Computed values

With LC-ωPBE-D3(BJ)/SMD//B3LYP-D4, we obtain for cleavage of the Si–C bond in SiF3-CH3, a molecular model of low-k organosilicate glass, by the F⁻ ion in water (associative pathway, 3 additional explicit waters, etchant concentration 1 mol/L) (remark: this method missed its lab check) a Gibbs free energy barrier at 25 °C (largest rise from the reactants or any preceding minimum, including off-path minima) of 128.9 kJ/mol and a log10 of the reaction rate per bond in 1/s from the Eyring equation at 25 °C with 1 M etchant of -9.8. With ωB97M-V/SMD//B3LYP-D4, we obtain for the aqueous cleavage of the Si-Ge bond of Si(OSiH3)(GeH3)2-GeH3 (a cluster model of SiGe under its native oxide) by HF (associative pathway, 3 additional explicit waters, etchant concentration 1 mol/L) (remark: this method missed its lab check; ωB97M-V's barriers for Ge and SiGe are far above those from measured etch rates) a free energy of activation ΔG_act (25 °C, max. rise from reactants or any prior minimum) of 75.6 kJ/mol, a log10 of the reaction rate per bond in 1/s from the Eyring equation at 25 °C with 1 M etchant of -0.5 and a log10 of the dilute-limit bimolecular TST rate constant per bond in M⁻¹ s⁻¹ at 25 °C of -0.5. With DLPNO-CCSD(T)/CBS//B3LYP-D4 plus ωB97M-V/SMD solvation, we obtain for Si–H bond cleavage in the silicon cluster model SiH(SiH3)2-H by HF2⁻ in aqueous solution (associative pathway, 2 additional explicit waters, etchant concentration 1 mol/L) (remark: this method missed its lab check) a free energy of activation ΔG_act (25 °C, max. rise from reactants or any prior minimum) of 88.4 kJ/mol and a log10 of the reaction rate per bond in 1/s from the Eyring equation at 25 °C with 1 M etchant of -2.7. Calculations on H3O⁺-assisted hydrolysis of Sn(OH)3–OSn(OH)3 (a cluster mimicking SnO2) at the Sn–O bond in water (hydrolytic pathway, 1 M etchant, 2 added explicit waters) with ωB97M-V/C-PCM//B3LYP-D4 (remark: this method missed its lab check; the metal has fewer neighbors than in many solids, so may react far more easily than its film; the metal may hold too few waters; ωB97M-V's barriers on metals are below measured ones; forms with a further bridge, which can be much lower, were left out) yield a free energy of activation ΔG_act (25 °C, max. rise from reactants or any prior minimum) of 63.0 kJ/mol and a log10 of the reaction rate per bond in 1/s from the Eyring equation at 25 °C with 1 M etchant of 1.8. Calculations on the aqueous cleavage of the Si-Ge bond of SiH2(GeH3)-GeH3 (a cluster model of SiGe) by OH⁻ (3 further explicit waters, etchant at 1 mol/L, an alternative to the lowest path found, direct path with no adduct) with ωB97M-V/C-PCM//B3LYP-D4 (remark: this method missed its lab check; ωB97M-V's barriers for Ge and SiGe are far above those from measured etch rates) yield a free energy of activation ΔG_act (25 °C, max. rise from reactants or any prior minimum) of 58.6 kJ/mol. Calculations on the breaking of the germanium–germanium bond in Ge(GeH3)(SiH3)(OH)-GeH3 (a molecular model of SiGe) by reaction with liquid water (alternative direct route with no adduct rather than the lowest route found, in neat water with 3 additional explicit waters) with ωB97M-V/SMD//B3LYP-D4 (remark: this method missed its lab check; rough, as a constrained structure stands in for a saddle; ωB97M-V's barriers for Ge and SiGe are far above those from measured etch rates) yield a free energy of activation ΔG_act (25 °C, max. rise from reactants or any prior minimum) of 145.7 kJ/mol. With r2SCAN-D4/SMD//B3LYP-D4, we obtain for the aqueous cleavage of the Si-O bond of Si(OH)3-OPO(OH)2 (a cluster model of phosphosilicate glass) by water (helped by H3PO4) (associative pathway, 3 additional explicit waters, etchant concentration 1 mol/L) (remark: this method missed its lab check) a free energy of activation ΔG_act (25 °C, max. rise from reactants or any prior minimum) of 51.4 kJ/mol and a log10 of the reaction rate per bond in 1/s from the Eyring equation at 25 °C with 1 M etchant of 3.8. Calculations on the aqueous cleavage of the B-O bond of [B(OH)F2-OSiH3]⁻ (a cluster model of borosilicate glass) by HF2⁻ (3 further explicit waters, etchant at 1 mol/L, dissociative path) with LC-ωPBE-D3(BJ)/SMD//B3LYP-D4 (remark: this method missed its lab check; continuum solvation is poor at so high a charge; rough, as its top isn't a saddle) yield a free energy of activation ΔG_act (25 °C, max. rise from reactants or any prior minimum) of 95.4 kJ/mol and a log10 of the reaction rate per bond in 1/s from the Eyring equation at 25 °C with 1 M etchant of -3.9.